Simulation summary

* HfO2 [Pca21], W on Hf's site, net spin 2 μB at charge 0 and 3 μB at charge -1: HISS (remark: a lower electronic state was found; such barriers missed their lab check, and real ones can be far lower) ΔE<sub>b</sub> for electron capture, q = 0 (classical, from potential energy curves along the configuration coordinate) 0.00 eV, non-radiative electron-capture barrier by Marcus theory, starting from charge state 0 0.00 eV